Compound  Symmetry  Case  Functional  Average nearest-neighbor distance ⟨dNN⟩ [Å]  Slab thickness d between the centres of the outermost atoms [Å]  Shortest interatomic distance [Å]
(10-10)-oriented MoN₂Ti surface  P-3m1  7.4 Å slab  GGA-PBE  2.083  6.192  1.993
(010)-oriented ordered Zr₀.₅Ti₀.₅Si surface  Pmc2₁  5.1 Å slab  GGA-PBEsol  2.506  4.201  2.388
(11-20)-oriented CuSe₂Zn surface  R3m  7.8 Å slab  GGA-PBEsol  2.332  6.523  2.305
CoCu2Ti  P4mm  (110) surface, 4.3 Å film  GGA-PBEsol  2.338  2.383  2.235
(101)-oriented theta-Al₂Cu surface  I4/mcm  9.4 Å slab  GGA-PBEsol  2.493  8.123  2.426
(010)-oriented Ge₃S₂SeSn₃Te₃ surface  Cm  6.2 Å slab  GGA-PBEsol  2.572  4.212  2.443
YInN2  P4/mmm  (110) surface, 4.8 Å film  GGA-PBEsol  2.268  2.443  2.249
(110)-oriented GeLi₂Zn surface  F-43m  8.6 Å slab  GGA-PBEsol  2.556  7.675  2.488